First-principles data

We ran HSE06 on Pb3(AsO4)2 [P21/c] and found that its calculated least direct gap is 4.76 eV and its calculated band gap with spin-orbit coupling is 4.39 eV.
We ran r2SCAN on TmAg2AsS4 [P2, #3] (remark: 4f levels left out) and found that its calculated least direct gap is 1.77 eV.
When NaSnP [R3m, #160] is calculated with r2SCAN, the calculated least direct gap is 1.71 eV.
We ran HSE06 on CuWO2(AsO4) [Pnma, #62] and found that its calculated least direct gap is 2.71 eV.